Simulation summary

When Mg₆SeTe₅ in R3, rhombohedral (biaxial ε∥ = +3%, (101̄0) plane) is calculated with PET-OMat-S (machine-learned potential), the lowest optical phonon frequency at Γ (imaginary shown as negative) is 42.54 1/cm.
We ran rVV10 on Se₄Sn₃Te₂ in C2/m, monoclinic and found that its ρ_calc is 5.793 g/cm3, its average nearest-neighbor distance ⟨dNN⟩ is 2.798 Å, its lattice constant a is 13.49 Å, its unit-cell parameter b is 3.956 Å, its c is 10.13 Å and its lattice angle β of the conventional cell is 100.7 degrees.
When In5NP3As in R3m is calculated with LAK (remark: doubtful: it includes the strain energy of another functional's geometry), the formation energy is -0.3 eV/atom.
When Ca3PBr3 in Pm-3m (-1.5% uniaxial strain along [001]) is calculated with DFT-r2SCAN, the strain energy is 1.946 meV per atom and the uniaxial stress (tension positive) is -1.483 GPa.
When ScZrTi2P2 in I4mm is calculated with PET-OMat-S (machine-learned potential) (remark: without LO-TO splitting), the maximum zone-center phonon frequency (no LO-TO splitting) is 351 1/cm.
When HfAuAl in F-43m is calculated with DFT-PBEsol (remark: doubtful), the mean high-frequency relative permittivity is 21.27 and the zero-frequency electronic refractive index (directional average) is 4.612.
We ran r²SCAN-L on Al₅Sb₃Se₃ in Pmm2, orthorhombic and found that its formation energy is -0.5 eV/atom.
We ran optB88-vdW on P₄ScY₂Zr in P2/m, monoclinic and found that its density of states within about 0.2 eV of the Fermi energy is 0.226 states/eV per atom.
We ran BEEF-vdW on NbSeTa in P4/nmm, tetragonal and found that its atomic volume is 20 Å3/atom.
When HgTe₅Zn₄ in R3m, rhombohedral (at 2 GPa) is calculated with DFT-PBEsol, the lowest optical phonon frequency at Γ (imaginary shown as negative) is 18.57 1/cm.
We ran PET-OMAD-S (machine-learned potential) on As₄Ga₃In in Pmm2, orthorhombic and found that its lowest optical phonon frequency at Γ (imaginary shown as negative) is 49.90 1/cm.
We ran HSE06+D3(BJ) on P2S3 in Pnma and found that its theoretical min. direct gap is 1.326 eV and its mh* (harmonic average over directions) is 0.530 m0.